Simulation summary

Task: estimate the MS-PBEl result for Pd2S3 [R-3].
Answer: E_form -0.1 eV atom⁻¹

Task: estimate the SevenNet-0 (machine-learned potential) result for Zn2Pd3Pt3 [Pmmm].
Answer: cell volume per atom 15 A^3/atom

Task: estimate the DFT (LDA) result for trigonal AlGaNSb [P3m1, No. 156] (remark: doubtful).
Answer: average Fermi velocity 5.730 10⁵ m/s

Q: What does PET-OMAD-S (machine-learned potential) give for Sn3SeTe2 [P-3m1] (+1% uniaxial strain along [0001]) (remark: without LO-TO splitting)?
A: The highest optical phonon frequency at Γ is 135 1/cm.